Simulation summary

- Hf3Zr4TiN8 (P3m1, #156): PET-OMAD-S (machine-learned potential) C44 131.6 GPa, Poisson's ratio from the Hill-averaged bulk and shear moduli 0.247
- (110)-oriented Fe2Pt3Ni surface (P4/mmm, #123), 5.7 Å slab: HSE06 hybrid DFT calculated band gap 0.00 eV
- GeSi7 (R3m), neutral Ge vacancy (site 1 of 2), 48-atom cell, Ge-rich: r2SCAN+SOC (remark: doubtful: it includes the strain energy of another functional's geometry) ΔEf 3.70 eV
- WMoSTe3 (Cm, #8), iodine replacing tellurium (site 1 of 3), site fraction 1/12: HSE06 hybrid DFT (remark: doubtful: it includes the strain energy of another functional's geometry) ΔE_sub 0.78 eV